With r2SCAN meta-GGA, we obtain for a (11-20) slab of Hf4AuGaN2 in No. 187 (6.4 Å film) a D(E) averaged from about 0.2 eV below to about 0.2 eV above EF of 0.556 states/eV per atom.
With DFT-LDA, we obtain for yttrium disilicate in No. 96 a hole effective mass (harmonic mean over directions) of 3.232 mₑ.
Calculations on a (001) slab of TiNb4C4 in No. 87 (8.9 Å film) with r2SCAN meta-GGA yield a work function φ of 3.7 eV.
Calculations on S-site As (site 2 of 6) in MgCd5S6 in No. 156 (1 in 18) with HSE06 hybrid DFT yield a substitutional energy of 2.8 eV.
Calculations on a (100) slab of W5Mo4 (about 9 Å thick) with r2SCAN meta-GGA yield a D(E) averaged from about 0.2 eV below to about 0.2 eV above EF of 0.999 states/eV per atom.
Calculations on neutral interstitial Gd in GdSiO in No. 12 (24-atom cell) with DFT (PBEsol) yield a greatest distance moved by any host atom of 1.710 angstrom.
With GAM, we obtain for a neutral Al vacancy (6-fold site) in Al2O3 in P63/mmc (40-atom cell) a net magnetic moment of the simulation cell (spin only) of 2.998 Bohr magnetons and a largest single-site spin moment (m_max) of 0.422 Bohr magnetons.
Calculations on a neutral vacancy on the Au sublattice (next to 8 Au and 4 Nb) in NbAu4Ag in No. 123 (24-atom cell, from the pure elements) with optB88-vdW (remark: doubtful: it includes the strain energy of another functional's geometry) yield an E_f of 1.6 eV.
Calculations on a (100) slab of NaMgSb in No. 129 (11.5 Å film) with HSE06@PBE yield an ionization potential (IP) of 4.5 eV.
With DFT (PBEsol), we obtain for a neutral Y-on-Li antisite defect in scheelite YLF (24-atom cell, from the pure elements) an E_f of 3.3 eV.
Calculations on Zn5STe4 in No. 44 with DFT (PBEsol) yield a bulk modulus B0 of 54 GPa.
Calculations on La8CoPd3 in R-3m with DFT (PBEsol) yield a heat of formation of -0.3 eV atom⁻¹.